ωB97M-V/SMD//B3LYP-D4 with no outer waters run on [Ta(C4H3O5)(OH)3]⁻ anion in water, distorted octahedral, singlet, ligand bound by 1 alcohol O and 2 carboxyl O; ligand, in any protonation state: L-malate finished: intrinsic atomic orbital charge on Ta = 1.98 e, intrinsic atomic orbital charge on the L-malate ligand = -1.82 e, mean intrinsic atomic orbital charge per hydroxide ligand = -0.39 e, intrinsic atomic orbital charge on the most positive H = 0.419 e